{"compound": "Fr2NiHF3", "space_group": "Fmm2", "method": "HSE06", "mean shortest distance from F to any other atom [Å]": 1.856}